Computed values

Compound, System, Method, Remark, Result
surface decomposition of CH₃CH* to CH₃C* + H* on the Si termination of tetragonal-phase MoSi₂(112), -, RPBE//rev-vdW-DF2, -, activation barrier relative to the adsorbed reactant 0.82 eV
elementary step CH₃CH₂CH₂CH* → CH₃CH₂CH₂C* + H* at the Al/Rh-terminated (110) surface of RhAl, -, RPBE//rev-vdW-DF2, -, activation barrier relative to the adsorbed reactant 0.62 eV
CH₄* → CH₃* + H* on Co(0001), -, r2SCAN+rVV10//rev-vdW-DF2, the same calculation in rev-vdW-DF2 missed its lab check, activation barrier relative to the adsorbed reactant 0.95 eV; apparent activation energy relative to the gas-phase reactant 0.79 eV
Al(CH₃)ClF* dissociation to AlClF* + CH₃* on Al₃Ti(110)-Al, -, r2SCAN+rVV10//rev-vdW-DF2, the same calculation in rev-vdW-DF2 missed its lab check; the top lies below the separated reactants or products, activation barrier relative to the adsorbed reactant 0.40 eV; apparent activation energy relative to the gas-phase reactant -1.59 eV
the reaction CH3CHO* → CH3CO* + H* on Mo(110), -, rev-vdW-DF2, this method missed its lab check, activation barrier relative to the adsorbed reactant 0.30 eV; apparent activation energy relative to the gas-phase reactant -1.83 eV
surface reaction SiH₂N(C(CH₃)(NCH(CH₃)₂))(CH(CH₃)₂)(ads) → iPr-AMD(ads) + SiH₂(ads) on δ-Ni₂Si(100) with Ni termination (lattice parameters b < a < c), "iPr-amd: N,N'-diisopropylacetamidinate", optB88-vdW//rev-vdW-DF2, the same calculation in rev-vdW-DF2 missed its lab check, activation barrier relative to the adsorbed reactant 0.50 eV
elementary step HN(CH₃)₂* → N(CH₃)₂* + H* at the Al/Sc-terminated (111) surface of Al₃Sc, -, optB88-vdW//rev-vdW-DF2, the same calculation in rev-vdW-DF2 missed its lab check, activation barrier relative to the adsorbed reactant 1.07 eV; apparent activation energy relative to the gas-phase reactant -0.13 eV
the reaction cyclo[C(CH2CH3)(SiI3)CHCHCHCH]* → (EtCp)* + SiI3* on Si-terminated CoSi2(111), -, optB88-vdW//rev-vdW-DF2, the same calculation in rev-vdW-DF2 missed its lab check, activation barrier relative to the adsorbed reactant 0.93 eV; apparent activation energy relative to the gas-phase reactant -0.03 eV